1. hexagonal trisodium antimonide (P63/mmc, no. 194), (0001) slab, 9.5 Å thick film: PBE+D3(BJ) (remark: doubtful: it includes the strain energy of another functional's geometry) surface energy 0.4 J/m²
2. ordered CuIn0.5Al0.5O2 (P-3m1, no. 164), (10-10) slab, 10.6 Å thick film: PBEsol ⟨dNN⟩ 1.880 Å, slab thickness d between the centres of the outermost atoms 10.42 Å, separation of the closest pair of atoms 1.827 Å
3. trimagnesium diphosphide (P-3m1, no. 164): PBE+D3 (remark: doubtful: it includes the strain energy of another functional's geometry) E_form -0.7 eV per atom; vs measured: Mg3P2 (cubic, Ia-3): formation enthalpy -466 kJ/mol, or -0.966 eV/atom
4. ordered Hf0.5Zr0.5C (R-3m, no. 166), (10-10) slab, 5.7 Å thick film: PBEsol surface energy 4.1 J/m²
5. ordered Sn0.2Si0.8C (P3m1, no. 156), Ga dopant on a Sn site (Ga_{Sn}), 1 out of 4: PBE (remark: doubtful) substitution energy E_sub -1.1 eV
6. NbWS3Se (Cm): PBE+D3(BJ) mean atomic volume 19 Å³/atom
7. TiMo3N4 (P-6m2, no. 187), ε_biaxial = +1.5%, strain plane (0001): PBE unit cell dimension a 2.899 Å, unit cell dimension c 11.24 Å
8. KZnLaH6 (P3m1), neutral Zn vacancy, 54-atom cell, from the pure elements: r²SCAN ΔEf 3.9 eV